Task: estimate the PBEsol result for BaCaPdGa (#160) (remark: without LO-TO splitting).
Answer: highest optical phonon frequency at Γ 191 cm⁻¹

Task: estimate the PBEsol result for Ti₂VMoN₂ (#44) (remark: without LO-TO splitting).
Answer: highest optical phonon frequency at Γ 681 cm⁻¹